Computed values

Task: estimate the DFT-r2SCAN result for ThIrGe3 [I4mm].
Answer: ΔHf -0.7 eV per atom

Q: What does DFT-r2SCAN give for RuCu2H6 [Fm-3m]?
A: The ΔHf is 0.4 eV per atom.

Q: What does r2SCAN+U give for NiRuCl6 [R-3]?
A: The ΔHf is -0.7 eV per atom.

Q: What does r2SCAN+rVV10 give for ThMn6Sn6 [Immm]?
A: The ΔHf is -0.2 eV per atom.

Q: What does DFT-r2SCAN give for Na2H(BH4) [Pmc2_1]?
A: The ΔHf is -0.3 eV per atom.

Task: estimate the DFT-r2SCAN result for LaAs2 [P2_1/c].
Answer: ΔHf -1.2 eV per atom

Q: What does r2SCAN+rVV10 give for LaAcCl6 [Pmma]?
A: The ΔHf is -2.9 eV per atom.

Task: estimate the DFT-r2SCAN result for ordered Mg0.5Cd0.5 [R-3m].
Answer: ΔHf 0.0 eV per atom
In experiments on MgCd (B19, Pmma), the formation enthalpy is -16.3 kJ/mol.

Task: estimate the DFT-r2SCAN result for La9Ni2As6Te2 [R-3m].
Answer: ΔHf -1.6 eV per atom

Task: estimate the DFT-PBE result for CsTbS2 [R-3m].
Answer: ΔHf -1.8 eV per atom

Q: What does DFT-r2SCAN give for Ca2Ni7 [R-3m]?
A: The ΔHf is -0.1 eV per atom.

Q: What does DFT-PBE give for CsAlGe2S6 [P1]?
A: The ΔHf is -0.8 eV per atom.

Q: What does r2SCAN+rVV10 give for Ni3Si2Te4 [P-3m1] (spin-paired calculation)?
A: The ΔHf is -0.3 eV per atom.

Q: What does DFT-r2SCAN give for RbAg3O2 [I-4m2]?
A: The ΔHf is -0.4 eV per atom.

Task: estimate the DFT-PBE result for Zr5Sn3N [P63/mcm].
Answer: ΔHf -0.9 eV per atom

Task: estimate the DFT-r2SCAN result for ScVAs2Te2 [Imm2].
Answer: ΔHf -0.7 eV per atom

Task: estimate the DFT-PBE result for K2LiAlSb2 [Ibam].
Answer: ΔHf -0.5 eV per atom

Task: estimate the DFT-r2SCAN result for MnZn [I4_122].
Answer: ΔHf 0.0 eV per atom

Task: estimate the r2SCAN+U result for Li10Fe9O19 [P-1].
Answer: ΔHf -1.9 eV per atom

Q: What does r2SCAN+U give for Na2MgGaF6 [R-3]?
A: The ΔHf is -2.9 eV per atom.

Q: What does r2SCAN+U give for SrCoFeO4 [Cc]?
A: The ΔHf is -1.9 eV per atom.

Q: What does r2SCAN+rVV10 give for Y2CBr2 [P-3m1]?
A: The ΔHf is -1.6 eV per atom.

Task: estimate the r2SCAN+rVV10 result for Cs4BiSbCl12 [R3m].
Answer: ΔHf -1.7 eV per atom

Task: estimate the DFT-r2SCAN result for Na2BeF4 [Fd-3m].
Answer: ΔHf -3.2 eV per atom